DFT results

Crystal & Space group & Method & Remark & Result \\
\hline
a-SiO2/(La,V)O_x/a-HfO2 (La:V = 50:50 in the interlayer) & - & DFT (r2SCAN) & a learned potential made the glass & added stack thickness Δt 3.24 Å; energy relative to the crystalline oxide, normalised per cation -0.578 eV \\
NaSbO3/Sr0.5Ba0.5TiO3 heterojunction on a (001) SrTiO3 substrate & - & a dielectric-dependent hybrid+SOC & - & VBO (NaSbO3 relative to Sr0.5Ba0.5TiO3) -1.13 eV; calculated band gap E_g of NaSbO3 3.31 eV; calculated band gap E_g of Sr0.5Ba0.5TiO3 3.30 eV \\
film of GaSe(0001) [P6_3/mmc] on BeO(11-20) & - & r²SCAN+rVV10 with HSE06 band edges & - & VBO (GaSe relative to BeO) 3.07 eV; CBO (GaSe relative to BeO) -4.73 eV \\
Mg2HfInB4 & P-6m2 & DFT (r2SCAN) & - & crystal density 6.27 g cm⁻³; E_coh 5.08 eV/atom; density of states at the Fermi level 0.105 per eV per atom \\
In0.5Al0.4375Ga0.0625As/GaSb0.9375As0.0625 heterojunction on a (001) InP substrate & - & HSE06+SOC & - & CBO (GaSb0.9375As0.0625 relative to In0.5Al0.4375Ga0.0625As) 0.444 eV; VBO (In0.5Al0.4375Ga0.0625As relative to GaSb0.9375As0.0625) -1.06 eV; calculated band gap E_g of In0.5Al0.4375Ga0.0625As 1.30 eV; calculated band gap E_g of GaSb0.9375As0.0625 0.688 eV \\
film of HfS2(0001) on MgSiN2(100) & - & r²SCAN+rVV10 with HSE06 band edges & - & VBO (HfS2 relative to MgSiN2) 0.374 eV; CBO (HfS2 relative to MgSiN2) -3.37 eV \\
NaCl(100) on a MgAl2O4(110) substrate, fit 2 & - & r²SCAN+rVV10 & - & work of separation W_sep 0.671 J/m^2; minimum interfacial distance 2.19 Å; interfacial dipole energy -0.698 eV \\
In0.8125Ga0.1875As0.875Sb0.125/In0.75Al0.25As0.875Sb0.125 heterojunction on a (001) InAs substrate & - & HSE06+SOC & - & CBO (In0.75Al0.25As0.875Sb0.125 relative to In0.8125Ga0.1875As0.875Sb0.125) 0.284 eV; VBO (In0.8125Ga0.1875As0.875Sb0.125 relative to In0.75Al0.25As0.875Sb0.125) 0.0910 eV; calculated band gap E_g of In0.8125Ga0.1875As0.875Sb0.125 0.177 eV; calculated band gap E_g of In0.75Al0.25As0.875Sb0.125 0.552 eV \\